r²SCAN predicts that orthorhombic CoFe₂Sc₆ (space group Immm, orthorhombic) has a volume per atom of 19.4 Å³ per atom.